{"formula": "ordered PbZr0.6Ti0.4O3", "sg": "#8", "xc": "DFT (r2SCAN)", "heat of formation [eV atom⁻¹]": -2.63}
{"formula": "praseodymium pentaphosphide", "sg": "#11", "xc": "DFT (r2SCAN)", "heat of formation [eV atom⁻¹]": -0.66}